## gas-phase dissociation ZrCp(NH2)⁺ → Zr(NH2)⁺ + Cp
ωB97M-V//ωB97X-D3(BJ) results
remark: not checked against measurements
dissociation energy at 0 K: 4.90 eV

## wurtzite GaN [P6<sub>3</sub>mc, No. 186], Sb at the Ga position, charge +1, spin 1/2, about C3v symmetry, nucleus: Ga with 4 N at 1.93 to 1.97 Å, 5.16 Å from the atom with the most spin, mean of 3 alike
PBEsol on HSE06 geometries results
remark: the isotropic part lacks core polarization
isotropic hyperfine parameter a(⁶⁹Ga): 9.39 MHz
dipolar hyperfine coupling T(⁶⁹Ga) (A∥ = A<sub>iso</sub> + 2T): 2.27 MHz

## 4-formula-unit perovskite SrTiO<sub>3</sub> cell containing 2 H in interstitial positions and 1 vacant Sr site, stress-free monoclinic Cm phase, most stable ordering found, pseudocubic frame with a ≤ b ≤ c
DFT-LDA results
remark: not checked against measurements; the cell is polar, so this may be a frozen ferroelectric's response; omits the quantum motion that keeps real SrTiO3 non-polar; includes local shifts around the defects
P<sub>ionic</sub> from formal oxidation states: 19.1 μC/cm²

## bare (100) face of MgO, N atom (bonded to 2 C and Ti) of intact adsorbed Ti(NMe2)4, surface coverage 0.71 nm⁻²
PBEsol ΔSCF on r2SCAN+rVV10 geometries results
remark: not checked against measurements
N 1s XPS chemical shift vs. N bonded to 2 C and Ti in gas-phase Ti[N(CH3)2]4: -0.73 eV

## low-density a-InGaZnO<sub>4</sub> (ρ = 4.75 g/cm³), 96 O atoms, defect-free, melt-quenched sample 4
HSE06 on r2SCAN geometries results
remark: such values missed their lab check; a learned potential made the glass
all-site mean magnitude of C_Q (e²qQ/h) for ¹⁷O: 4.52 MHz
average absolute nuclear quadrupole coupling constant (C_Q) of ¹⁷O for the 73 sites with 3-fold metal coordination: 5.05 MHz
average absolute nuclear quadrupole coupling constant (C_Q) of ¹⁷O for the 22 sites with 4-fold metal coordination: 2.68 MHz

## gas-phase addition pathway from MoOF<sub>4</sub> + SiH<sub>2</sub>Cl<sub>2</sub> to Mo(SiH<sub>2</sub>ClO)ClF<sub>4</sub>
transition-state theory with Eckart tunneling on r2SCAN-D4//ωB97X-D3(BJ) results
remark: not checked against measurements; may be far slower at low pressure
log₁₀ of the rate coefficient in cm³ molecule⁻¹ s⁻¹ at 100 °C in the high-pressure limit: -28.7
log₁₀ of the rate coefficient in cm³ molecule⁻¹ s⁻¹ at 200 °C in the high-pressure limit: -25.7
log₁₀ of the rate coefficient in cm³ molecule⁻¹ s⁻¹ at 300 °C in the high-pressure limit: -23.8
log₁₀ of the rate coefficient in cm³ molecule⁻¹ s⁻¹ at 400 °C in the high-pressure limit: -22.4

## amorphous Al2O3 with 7.2 OH per nm², F atom (bonded to Si; F-Si 1.63 Å) of intact adsorbed SiF4, coverage 0.90 per nm²
PBEsol ΔSCF on r2SCAN+rVV10 geometries results
remark: its lab check passed, but had no case like this; one small patch, and a learned potential made the glass; the surface is metastable, as it has a lower form; a bond of the surface opens
F 1s binding energy (referenced to the vacuum level of the adsorbate-free surface, calibrated to one measured line): 691.19 eV

## polar orthorhombic Hf<sub>0.5</sub>Zr<sub>0.5</sub>O<sub>2</sub> (space group 29) with cation-site Gd at 12.5% and compensating O vacancies on 3.12% of the O sublattice, (001) thin film under +2% epitaxial strain, equal biaxial, one Hf<sub>14</sub>Zr<sub>14</sub>Gd<sub>4</sub>O<sub>62</sub> SQS supercell, single-domain, Cartesian 1 along the longest lattice vector of the polar cell, 3 along +P with fluorite as the zero of polarization
DFT (PBEsol) results
remark: not checked against measurements
piezoelectric stress coefficient e<sub>33</sub>: -1.67 C/m²
piezoelectric stress coefficient e<sub>31</sub>: -2.14 C/m²
piezoelectric stress coefficient e<sub>32</sub>: -1.62 C/m²
piezoelectric stress coefficient e<sub>15</sub>: -0.30 C/m²
piezoelectric stress coefficient e<sub>24</sub>: 0.48 C/m²

## surface reaction COH_ads → CO_ads + H_ads on IrAl(110), Al/Ir termination
RPBE//rev-vdW-DF2 results
remark: not checked against measurements
energy change of the surface reaction, each species adsorbed on its own: -1.59 eV

## hydroxylated (010) surface of β-Ga<sub>2</sub>O<sub>3</sub> with terminal and bridging OH densities of 5.8 and 5.8 nm⁻², respectively, reaction O-H* + SnI4 → O-SnI3* + HI (first ligand exchange), 1.37 nm² slab cell
transition-state theory on rev-vdW-DF2//r2SCAN+rVV10 results
remark: r2SCAN+rVV10 missed its lab check on barriers; a higher saddle may lie on the way; the products lie above the transition state
log₁₀ of the rate of crossing the barrier from the gas, per free site, in s⁻¹, at p = 1 Torr and T = 200 °C: 2.7
log₁₀ of the rate of crossing the barrier from the gas, per free site, in s⁻¹, at p = 1 Torr and T = 300 °C: 2.1
log₁₀ of the rate of crossing the barrier from the gas, per free site, in s⁻¹, at p = 1 Torr and T = 400 °C: 1.8
log10[k(100 °C)/s⁻¹], starting from an intermediate: 3.2
log10[k(200 °C)/s⁻¹], starting from an intermediate: 5.3
log10[k(300 °C)/s⁻¹], starting from an intermediate: 6.7

## H-covered InP(001)-2×2, reaction SiH4(g) + H* → SiH3* + H2(g) (exchange with a surface group; the molecule's H atom bonds to the surface group's H atom, and the rest of the molecule stays on the surface) at a surface P atom, one H on each dimer, 1.39 nm² cell
rev-vdW-DF2//r2SCAN+rVV10 results
remark: not checked against measurements
forward reaction barrier from the adsorbed state: 1.46 eV
E<sub>TS</sub> relative to separated reactants: 1.20 eV
reverse barrier from the adsorbed products: 1.02 eV
overall barrier height, largest energy difference between any state and a later, higher one, counting desorption: 1.46 eV

## AlMe3 adsorbed on bare θ-TaN(0001), ending in Ta, not dissociated, surface concentration 1.12E14 cm-2
RPA@PBEsol//r2SCAN+rVV10 results
remark: not checked against measurements; counts from the monomer, though the vapour can be largely dimers; the surface is metastable, as it has a lower form; at best metastable, as a reacted form is lower in r2SCAN+rVV10
ΔE<sub>ads</sub> (negative means binding): -1.90 eV

## amorphous In-Ga oxide (In:Ga = 3:1), O atom (bonded to 3 In; 3.88 Å from the defect) at an O vacancy (charge 0; the missing O was bonded to 4 In; nearest metals In at 1.8 Å, In at 2.2 Å, In at 2.3 Å, In at 2.4 Å and Ga at 3.6 Å)
HSE06 on r2SCAN geometries results
remark: such values missed their lab check; a learned potential made the glass; the sign means little, as η is near 1
¹⁷O quadrupolar coupling constant C_Q: -3.91 MHz

## O-bound Ru(CO)<sub>3</sub>(TMM·H) complex from the reaction of Ru(TMM)(CO)<sub>3</sub> (TMM = trimethylenemethane) with surface O-H on amorphous Ta<sub>2</sub>O<sub>5</sub> having 4.7 OH per nm², reaction Ru(CO)3(tmm·H)* + H2 → Ru(CO)2(tmm·H)(H2)* + CO, surface cell area 1.27 nm², p = 10 Pa
transition-state theory on HSE06-D3(BJ)//r2SCAN+rVV10 results
remark: not checked against measurements; a lower path may exist; one patch of a glass that a learned potential made; the slab has a lower form; with estimated vibrations
log10[k(250 °C)/s⁻¹] for the adsorbed precursor state reacting: -0.1

## rutile SnO<sub>2</sub>, Ru at the Sn position, energetically preferred configuration in each charge state
hybrid DFT (HSE06) results
remark: the supercell may bias an open shell's anisotropy; not checked against measurements
formation energy relative to the unstrained crystal at -1.5% hydrostatic volume strain, defect charge 0: -90 meV
formation energy relative to the unstrained crystal at +1.5% hydrostatic volume strain, defect charge 0: 87 meV
E<sub>form</sub>(ε<sub>biax</sub> = -2%) − E<sub>form</sub>(ε<sub>biax</sub> = 0), (001) plane, q = 0: -182 meV
E<sub>form</sub>(ε<sub>biax</sub> = +2%) − E<sub>form</sub>(ε<sub>biax</sub> = 0), (001) plane, q = 0: 168 meV
ΔE^f (q = 0, σ ∥ [100], ε = -1%): -18 meV
ΔE^f (q = 0, σ ∥ [100], ε = +1%): 18 meV

## amorphous SiO<sub>2</sub> with 4.1 OH/nm², band of the umbrella of CH3 bonded to C (2 modes per cell) at the reacting site after the step O-H* + O-Hf(NEtMe)3* → (O)2Hf(NEtMe)2* + HNEtMe (earlier: Hf(NEtMe)4 binds at O-H and loses NEtMe as HNEtMe), lateral cell size 1.5 nm²
rev-vdW-DF2 results
remark: not checked against measurements; one small patch, and a learned potential made the glass; the product may have lower forms
per-cell infrared absorption intensity for light polarized normal to the surface: 3.7 km/mol